Computed values

We ran HSE06 hybrid DFT on ScInW₂O₈ (scandium indium tungsten oxide) (P3̄m1) and found that its computed Eg^dir is 4.859 eV.

We ran HISS on Pb₂SeBr₂ (R3̄m) and found that its computed Eg^dir is 2.192 eV.

We ran r²SCANh on YScO₄ (yttrium scandium oxide) (Cm) and found that its computed Eg^dir is 5.176 eV.

We ran B1WC on RbK₂ScBr₆ (rubidium potassium scandium bromide) (R3) and found that its computed Eg^dir is 4.934 eV.

When CdZn2Se3 (Imm2) is calculated with HISS, the computed Eg^dir is 2.386 eV.

We ran DD-r²SCANH on ordered Mg₀.₄Cd₀.₆Se (R3̄m) (+3.6% [11̄00]/[112̄0] shear strain) and found that its computed Eg^dir is 1.784 eV.

We ran HSE06 hybrid DFT on SnHgCu₂TeSe₃ (Cm) and found that its computed Eg^dir is 0.254 eV.

When AgBC4N4 (P-43m) (-1% uniaxial strain along [001]) is calculated with HSE06 hybrid DFT, the computed Eg^dir is 6.069 eV.

We ran WC on Bi2S2Se (Immm) and found that its computed Eg^dir is 0.835 eV.

When BaCdLa₂O₅ (barium cadmium lanthanum oxide) (Immm) is calculated with TPSSh, the computed Eg^dir is 3.586 eV.

We ran WC on CdMgSeTe (R3m) (at 2 GPa) and found that its computed Eg^dir is 1.040 eV.

When Zn₅CdS₄Se₂ (P3m1) is calculated with HSE06 hybrid DFT, the computed Eg^dir is 2.524 eV.